Simulation summary

4-atom rhenium cluster adsorbed on the α-cristobalite SiO2(101) surface bearing 2.4 trimethylsiloxy and 2.4 OH groups per nm², unreacted with the surface by r2SCAN+rVV10 (remark: this method missed its lab check; may include a change of the surface itself; an atom lies within the surface; a lower flat form between the capping groups may have been missed; rests on an intact structure that is metastable against reacting with the surface; the flat form may be barely stable, or a saddle; the flat form isn't level) -> E(heaped or upright) − E(flat-lying) -1.09 eV